hexagonal Zr$_{10}$Ga$_{3}$Bi$_{3}$ (No. 189), neutral zirconium vacancy ($\mathrm{V_{Zr}}$) (next to 2 Bi, 3 Ga and 10 Zr), 32-atom supercell by r2SCAN -> DOS near E$_{F}$ (about ±0.4 eV) 0.606 states/eV per atom
(110) tetragonal Fe$_{2}$Al surface (No. 141), d$_{slab}$ = 5.0 Å by HSE06 -> theoretical energy band gap 0.00 eV
Mo4Al3 (I4/mmm), neutral Mo vacancy (next to 6 Al and 8 Mo), 35-atom cell, Al-rich by r2SCAN-L (remark: doubtful: it includes the strain energy of another functional's geometry) -> E$_{form}$ 2.55 eV
monoclinic Mo$_{3}$PtSe$_{3}$STe$_{4}$ (No. 8) by r2SCAN -> DOS near E$_{F}$ (about ±0.4 eV) 0.318 states/eV per atom, mixing energy relative to Mo$_{3}$PtS$_{4}$Te$_{4}$ and Mo$_{3}$PtSe$_{4}$Te$_{4}$ in the R3m structure 2.305 meV atom⁻¹